Calculated properties

Compound; Case; Theory; Remark; ⁶⁹Ga quadrupole coupling constant [MHz]; Voronoi atomic spin population ρ [electrons]
GaN; calcium-beryllium pair (CaGa–BeGa), charge -1, spin 1/2, about C1 symmetry, nucleus: Ga with 4 N at 1.91 to 1.98 Å, 1.98 Å from the atom with the most spin; DD-PBE0 on HSE06 geometries; -; 15.5; -0.004
monoclinic Ga2O3; vacancy-beryllium pair (VGa–BeGa), charge -1, spin 1/2, on the Ga site with 4 O at a mean 1.84 Å and the Ga site with 6 O at a mean 2.00 Å, about C1 symmetry, nucleus: Ga with 5 O at 1.86 to 2.05 Å, 2.72 Å from the atom with the most spin; r2SCAN on HSE06 geometries; "this charge is never the stable one; the ground state is unsure"; 17.1; 0.002